Formula & Symmetry & Theory & Result \\
\hline
Zr2Ni2Si3 & Cmcm & r2SCAN & distance between the nearest nickel and silicon atoms 2.25 Å; distance between the nearest zirconium and silicon atoms 2.72 Å \\
MgNi$_2$PdN & #123 & r2SCAN & distance between the nearest nickel and nitrogen atoms 1.86 Å; distance between the nearest magnesium and nitrogen atoms 2.10 Å; distance between the nearest magnesium and palladium atoms 2.63 Å \\
C$_{14}$H$_9$Cl$_2$NO & #4 & r2SCAN+rVV10 & distance between the nearest carbon and hydrogen atoms 1.08 Å; distance between the nearest carbon and oxygen atoms 1.21 Å; shortest C–C distance 1.38 Å; distance between the nearest carbon and nitrogen atoms 1.39 Å; distance between the nearest carbon and chlorine atoms 1.72 Å \\
Ti$_2$Ta$_4$Nb$_5$ & #2 & r2SCAN & shortest Nb–Nb distance 2.82 Å; distance between the nearest tantalum and niobium atoms 2.82 Å; shortest Ta–Ta distance 2.82 Å; distance between the nearest titanium and niobium atoms 2.83 Å \\
CsRb$_3$Hg$_4$Br$_{12}$ & #155 & r2SCAN+rVV10 & distance between the nearest mercury and bromine atoms 2.54 Å; distance between the nearest rubidium and bromine atoms 3.34 Å; distance between the nearest cesium and bromine atoms 3.64 Å \\
Ca$_3$CdBr$_6$Cl$_2$ & #12 & r2SCAN+rVV10 & distance between the nearest calcium and chlorine atoms 2.75 Å; distance between the nearest cadmium and bromine atoms 2.76 Å \\
SrMnF$_6$ & #166 & r2SCAN+U & distance between the nearest manganese and fluorine atoms 1.81 Å; distance between the nearest strontium and fluorine atoms 2.67 Å \\
La$_3$NSe$_3$ & #14 & r2SCAN+rVV10 & distance between the nearest lanthanum and nitrogen atoms 2.29 Å; distance between the nearest lanthanum and selenium atoms 3.00 Å \\
KAuPTe$_3$ & #12 & r2SCAN+rVV10 & shortest P–P distance 2.22 Å; distance between the nearest phosphorus and tellurium atoms 2.44 Å; distance between the nearest gold and tellurium atoms 2.58 Å; distance between the nearest potassium and tellurium atoms 3.61 Å \\
La$_2$SbO & #129 & r2SCAN+rVV10 & distance between the nearest lanthanum and oxygen atoms 2.40 Å; distance between the nearest lanthanum and antimony atoms 3.35 Å \\
Ag$_2$Ga$_5$ & #12 & r2SCAN & shortest Ga–Ga distance 2.62 Å; distance between the nearest silver and gallium atoms 2.65 Å \\
Mn$_3$FeCl$_8$ & #12 & r2SCAN+U+rVV10 & distance between the nearest iron and chlorine atoms 2.49 Å; distance between the nearest manganese and chlorine atoms 2.53 Å \\
Mg$_3$Zr & #221 & r2SCAN & shortest Mg–Mg distance 3.15 Å; distance between the nearest magnesium and zirconium atoms 3.15 Å \\
Zr$_2$TiNi$_2$Pd$_2$As$_4$ & #6 & r2SCAN & distance between the nearest nickel and arsenic atoms 2.36 Å; distance between the nearest palladium and arsenic atoms 2.50 Å; distance between the nearest titanium and arsenic atoms 2.55 Å; distance between the nearest zirconium and arsenic atoms 2.73 Å \\
ScPd6In5 & Cmmm & r2SCAN & distance between the nearest palladium and indium atoms 2.80 Å; distance between the nearest scandium and palladium atoms 2.82 Å \\
FrNi(CO$_3$)$_2$ & #148 & r2SCAN+U & distance between the nearest carbon and oxygen atoms 1.28 Å; distance between the nearest nickel and oxygen atoms 2.03 Å; distance between the nearest francium and oxygen atoms 3.10 Å \\
SrAl$_4$Sb$_2$O$_{12}$ & #87 & r2SCAN & distance between the nearest aluminum and oxygen atoms 1.85 Å; distance between the nearest antimony and oxygen atoms 1.93 Å; distance between the nearest strontium and oxygen atoms 2.63 Å \\
Ag$_8$SnTe$_6$ & #31 & r2SCAN+rVV10 & distance between the nearest silver and tellurium atoms 2.69 Å; distance between the nearest tin and tellurium atoms 2.70 Å \\
C$_6$H$_5$NS$_4$ & #14 & r2SCAN+rVV10 & distance between the nearest carbon and hydrogen atoms 1.08 Å; distance between the nearest carbon and nitrogen atoms 1.16 Å; shortest C–C distance 1.35 Å; distance between the nearest carbon and sulfur atoms 1.66 Å \\
Ba$_2$PbB$_6$O$_{12}$ & #148 & r2SCAN & distance between the nearest boron and oxygen atoms 1.32 Å; distance between the nearest lead and oxygen atoms 2.55 Å; distance between the nearest barium and oxygen atoms 2.78 Å \\
Ba2Ni2Si & R-3m & r2SCAN+rVV10 & distance between the nearest nickel and silicon atoms 2.38 Å; distance between the nearest barium and nickel atoms 3.03 Å \\
cadmium tetraiodomercurate & #115 & r2SCAN+rVV10 & distance between the nearest cadmium and iodine atoms 2.80 Å; distance between the nearest mercury and iodine atoms 2.82 Å \\
K4PuF10 & C2/m & r2SCAN+U & shortest F–F distance 2.00 Å; distance between the nearest plutonium and fluorine atoms 2.17 Å; distance between the nearest potassium and fluorine atoms 2.59 Å \\
MoFeRhPt & I-4m2 & r2SCAN & distance between the nearest iron and rhodium atoms 2.71 Å; distance between the nearest molybdenum and platinum atoms 2.71 Å; distance between the nearest molybdenum and rhodium atoms 2.71 Å \\